[SCAN+rVV10] Ag5Nb2Pd3Pt2 (space group Cm) (remark: doubtful: it includes the strain energy of another functional's geometry): formation energy referenced to the Cmmm phases of NbPtPd4 and NbPtAg4 = -28.95 meV atom⁻¹